Simulation summary

Formula & Space group & Case & Theory & Remark & Result & experiment \\
\hline
Ca3ScAl8 & P3m1 & - & r²SCAN & - & ⟨V_Bader⟩(Ca) 14.2 Å^3; ⟨V_Bader⟩(Sc) 14.1 Å^3; ⟨V_Bader⟩(Al) 23.4 Å^3 & - \\
HgC2NH8Br3 & P21/m & - & r²SCAN+rVV10 & - & density-of-states mass of conduction electrons 1.0 m0; effective DOS Nc (T = 300 K) 2.5e+19 per cm³; energy separation to the next conduction band 0.15 eV; hole effective mass 13 m0; mh* (DOS) 15 m0; Nv at 300 K 1.4e+21 per cm³ & - \\
CaV₂P₄O₁₄ & P1̄, No. 2 & - & r²SCAN+U & - & mean atomic volume 12.1 Å^3/atom & - \\
Sc₂Sr₃O₅Cl₂ & I4/mmm, No. 139 & - & r²SCAN + spin-orbit coupling & - & r2SCAN Eg w/ SOC 4.60 eV & - \\
C₁₆H₂₀Gd₂O₂₀S₂ & P1̄, No. 2 & - & HSE & - & calculated Eg 4.74 eV & - \\
CdLiRbS₂ & I4̄m2, No. 119 & - & r²SCAN+rVV10 & - & effective hole mass parallel to the ab plane 3.5 m0; hole effective mass along the c axis 0.51 m0 & - \\
Ru₅MgY₂Si₂ & P4/mbm, No. 127 & - & r²SCAN & - & absorptive part of the interband relative permittivity at 3 eV 14; absorptive part of the interband relative permittivity at 5 eV 9.8 & - \\
CuSb(PO4)2 & P21/m & - & r²SCAN & - & elastic stiffness constant C11 76.2 GPa; elastic stiffness constant C12 27.0 GPa; elastic stiffness constant C13 0.9 GPa; elastic stiffness constant C22 150 GPa; elastic stiffness constant C23 19.4 GPa; elastic stiffness constant C33 81.0 GPa & - \\
CrHoO₃ & Pnma, No. 62 & - & HSE & 4f moments left out & largest unsigned sphere-projected magnetic moment among chromium sites 2.41 Bohr magnetons & ordered moment = 2.94 μB (for Cr, 4.2 K) \\
BaNa₂Si₄ & Ima2, No. 46 & - & r²SCAN & - & E_hull 0.0 meV atom⁻¹; crystal binding energy relative to isolated atoms 3.51 eV atom⁻¹; mass density 2.67 g/cm³ & - \\
Mn₃Ca₃N₅ & P1̄, No. 2 & - & r²SCAN & - & elastic stiffness constant C11 165 GPa; elastic stiffness constant C12 86.4 GPa; elastic stiffness constant C13 54.4 GPa; elastic stiffness constant C22 174 GPa; elastic stiffness constant C23 72.3 GPa; elastic stiffness constant C33 174 GPa & - \\
K₈H₃Cl₄F & R3̄m, No. 166 & - & r²SCAN+rVV10 shifted to the HSE06 gap & - & refractive index in the long-wavelength limit 1.55; high-frequency relative permittivity 2.40; optical constant n at 589 nm 1.57; birefringence in the long-wavelength limit 0.004; birefringence at 589 nm 0.003; νd 34 & - \\
AuCu₅Pd₂ & I4/mmm, No. 139 & - & r²SCAN & - & elastic stiffness constant C11 252 GPa; elastic stiffness constant C12 105 GPa; elastic stiffness constant C13 152 GPa; elastic stiffness constant C33 187 GPa; elastic stiffness constant C44 83.3 GPa; elastic stiffness constant C66 45.3 GPa & - \\
Au₃Cu₂Pd₃ & Pmmm, No. 47 & - & r²SCAN & - & volume-normalized absorption cross section of a small nanosphere in water (400–700 nm) 20 μm²/μm³; volume-normalized absorption cross section of a small nanosphere in water (700–1350 nm) 5.3 μm²/μm³ & - \\
ScRh3B & Pm-3m & - & r²SCAN & - & incompressibility 214 GPa & - \\
Al₇ZnSr₂ & P4̄m2, No. 115 & - & r²SCAN & - & distance between nearest aluminum atoms 2.63 Å; NN Zn–Al separation 2.65 Å; NN Sr–Al separation 3.38 Å & - \\
AlIrY₂ & P2₁/m, No. 11 & - & r²SCAN & - & DOS at the Fermi level 0.71 per eV per atom & - \\
Tb2Ni2Al & Immm & - & r²SCAN & - & partial DOS of Tb 5d states at EF per eV and Tb atom 0.53; partial DOS of Ni 3d states at EF per eV and Ni atom 0.45; partial DOS of Al 3p states at EF per eV and Al atom 0.60 & - \\
ScKFr₂F₆ & Fm3̄m, No. 225 & - & r²SCAN + spin-orbit coupling & - & r2SCAN Eg w/ SOC 7.32 eV & - \\
NaH2SI & Pmma & - & HSE & - & calculated Eg 4.94 eV & - \\
ZrNb2Al & Cmcm & - & r²SCAN & - & ε1 at 633 nm -4.5; imaginary part of the dielectric constant at a wavelength of 633 nm 21 & - \\
V₂SiC & P6₃/mmc, No. 194 & - & r²SCAN & - & R at λ = 450 nm 44 %; R at λ = 550 nm 49 %; R at λ = 633 nm 52 %; R at λ = 650 nm 54 % & - \\
VGaTl₂Cl₆ & P1̄, No. 2 & - & r²SCAN+U+rVV10 & - & separation of the two highest valence bands in the VBM spin channel 0.04 eV & - \\
In₂ZnAg & R3̄m, No. 166 & - & r²SCAN & - & zz component of the In electric-field-gradient tensor in its principal axis system -10.2 ×10²¹ V/m²; electric field gradient asymmetry η at the indium nucleus 0.00; magnitude of the In quadrupole coupling constant 191 MHz; highest In NQR frequency 31.8 MHz & - \\
CuO & I4/m, No. 87 & - & r²SCAN & - & magnetic moment 0.00 μB per atom & - \\
RbKNpO4 & I4mm & - & r²SCAN & - & in-plane (ab) electron effective mass 1.5 m0 & - \\
Sr3Pt2Si2 & Immm & - & r²SCAN & - & DOS at the Fermi level 0.65 per eV per atom & - \\
Sr2CaPd3Sb4 & P-4m2 & - & r²SCAN+rVV10 & - & NN Pd–Sb separation 2.67 Å; NN Ca–Sb separation 2.97 Å; NN Sr–Sb separation 3.51 Å & - \\
SnSc₂ & Pnma, No. 62 & Mössbauer signal from 119Sn nuclei & r²SCAN & - & δIS (Sn, rel. to CaSnO₃ or SnO₂) 1.73 mm/s; electric quadrupole splitting at the tin nucleus -0.94 mm/s; zz component of the Sn electric-field-gradient tensor in its principal axis system 10.8 ×10²¹ V/m²; electric field gradient asymmetry η at the tin nucleus 0.55 & - \\
SnPdTe & P2₁3, No. 198 & - & r²SCAN & - & incompressibility 86 GPa & - \\
ZnRh₄Sc₅ & P4/mmm, No. 123 & - & r²SCAN & - & λ at the reflectance dip 400 nm; reflectivity at the bottom of the spectral dip 30 % & - \\
BaIn5 & Cmmm & - & r²SCAN & - & ⟨V_Bader⟩(Ba) 27.4 Å^3; ⟨V_Bader⟩(In) 29.9 Å^3 & - \\